First-principles data

rVV10 predicts that HfTiO6 [Pm, #6] (remark: doubtful) has a m_e* of 3.54 m_e.
DFT (LDA) predicts that BePbZn2S4 [I-42m, #121] has a m_e* of 0.34 m_e.
DFT (r2SCAN) gives Rb2ZnCl2Br2 [I4/mmm, #139] a m_e* of 0.49 m_e.
r2SCAN+D3(BJ) gives MgSiS3 [R-3, #148] a m_e* of 0.51 m_e.
DFT (r2SCAN) predicts that Cs5AgI4 [I4/mmm, #139] has a m_e* of 0.53 m_e.
DFT-PBEsol gives Ca3Zn5S5Se3 [P3m1, #156] a m_e* of 0.18 m_e.
r2SCAN+rVV10 predicts that AuSeCl [P-1, #2] has a m_e* of 0.29 m_e.
DFT (r2SCAN) gives FrAgCu2Se2 [C2/m, #12] a m_e* of 0.49 m_e.
DFT (r2SCAN) gives K3NbS4 [I-43m, #217] a m_e* of 1.08 m_e.
DFT (r2SCAN) predicts that Pb3CdSe2Te2 [R3m, #160] has a m_e* of 0.21 m_e.
r2SCAN+D3(BJ) predicts that BeCa3O4 [I-42m, #121] has a m_e* of 0.45 m_e.
DFT-PBEsol predicts that Ba2SrS3 [Immm, #71] (remark: doubtful) has a m_e* of 0.42 m_e.